DFT results

With LDA, we obtain for Sr5N2SeS (Cm) (remark: doubtful: it includes the strain energy of another functional's geometry) a mixing enthalpy with respect to C2/m Sr5N2S2 and C2/m Sr5N2Se2 of 2.272 meV atom⁻¹.